DFT results

- five-coordinate site of GaF3(01-12), reaction Ga(OiPr)2* + F* → Ga vacancy + GaF(OiPr)2(g) at a top Ga atom (originally bonded to 5 F), lateral cell area of 2.01 nm²: rev-vdW-DF2//r2SCAN+rVV10 (remark: not checked against measurements; a state may be metastable) etch product desorption energy 3.92 eV
- β-phase ZrF4(-111), reaction ZrH4* → Zr vacancy + ZrH4(g) at a top Zr atom (originally bonded to 6 F), lateral cell area of 1.80 nm²: ωB97M-V//r2SCAN+rVV10 (remark: not checked against measurements) etch product desorption energy 4.10 eV